First-principles data

revTPSS gives Fe3Cu [Fm-3m, no. 225] a V/N of 11 Å³ per atom.
vdW-DF3-opt2 gives Ba3Al2C3 [P-62m, no. 189] a V/N of 21 Å³ per atom.
DFT (r2SCAN) predicts that Tl2GaGe2Si2BO12 [I4_1, no. 80] has a V/N of 14 Å³ per atom.
DFT (r2SCAN) gives AlBS3 [C2/m, no. 12] a V/N of 23 Å³ per atom.
r2SCAN+rVV10 gives CuCd2InSe4 [I-42m, no. 121] a V/N of 26 Å³ per atom.
r2SCAN+rVV10 predicts that InSiAs [Imm2, no. 44] has a V/N of 25 Å³ per atom.
r2SCAN+rVV10 predicts that Sb2Te2S [R3m, no. 160] has a V/N of 30 Å³ per atom.
DFT (r2SCAN) predicts that CaV4O11 [Cmcm, no. 63] has a V/N of 15 Å³ per atom.
r2SCAN+rVV10 predicts that Pd2Bi [P6_3/mmc, no. 194] has a V/N of 18 Å³ per atom.
DFT (r2SCAN) gives MgAu2O4 [C2/c] a V/N of 12 Å³ per atom.
DFT (r2SCAN) predicts that Se2S [P21/c] has a V/N of 29 Å³ per atom.
DFT-PBEsol gives Ta2O3N [Pn-3m, no. 224] a V/N of 10 Å³ per atom.